{"formula": "rhombohedral barium hafnium sulfide", "sg": "R-3c", "xc": "B3PW91", "calculated largest energy gap near the Fermi level [eV]": 2.326, "calculated energy separation between the highest filled and lowest empty states [eV]": 2.326}
{"formula": "monoclinic Ca6Ge2O", "sg": "P2_1/c", "xc": "hybrid DFT (HSE06)", "calculated largest energy gap near the Fermi level [eV]": 0.859, "calculated energy separation between the highest filled and lowest empty states [eV]": 0.859}